First-principles data

crystal	symmetry	functional	remark	result
CsBeAs	#194	r2SCAN	-	ΔHf -0.46 eV atom⁻¹
La6As2SbP3	#12	MACE-MPA-0 (machine-learned potential)	-	bulk modulus 63 GPa
ordered Rb2S0.5Se0.5	#166	r2SCAN+rVV10	-	lowest zone-center optical phonon frequency (negative if imaginary) 41.03 cm⁻¹
Ba2MgAs2	Cmc21	PET-MAD-S 1.6 (machine-learned potential)	without LO-TO splitting	ω_max(Γ) 255 cm⁻¹